{"compound": "a-InGaZnO4 (low density, 5.24 g/cc)", "system": "O atom (bonded to 2 In and 2 Ga; to 2 In and 1 Ga without the defect; 2.82 Å from the defect) at an O vacancy holding two H (charge +2; as one H on metal and a hydroxyl; the missing O was bonded to 1 In, 1 Ga and 1 Zn; nearest metals Ga at 1.6 Å, Zn at 2.0 Å, Zn at 3.0 Å, In at 3.0 Å and In at 3.6 Å)", "method": "r2SCAN", "remark": "not checked against measurements; a learned potential made the glass; without the cell's charged background, about 0.2 eV higher per unit of positive charge; with the core hole its sign may differ", "initial-state O 1s core-level binding energy shift relative to the O average in the defect-free film [eV]": 0.32, "defect-induced initial-state shift in the O 1s binding energy of the same atom [eV]": 0.40}